First-principles data

Task: estimate the r2SCANh result for alpha-BFO (+2% uniaxial deformation along [0001]).
Answer: calculated direct band gap 3.058 eV and max. atomic spin moment ms 4.072 Bohr magnetons
Experiment gives unstrained BiFeO3 (perovskite, R3c) an ordered moment of 3.7 μB (for Fe, neutron diffraction).